Calculations on Ti diffusion along the Σ11 (113)[1-10] symmetric tilt grain boundary in bcc Mo with DFT (PBEsol) (remark: the same calculation in r2SCAN missed its lab check) yield a migration barrier of the Ti interstitial or interstitialcy (along [1-10]) of 1.29 eV and a migration barrier of the Ti interstitial or interstitialcy (along [33-2]) of 1.53 eV.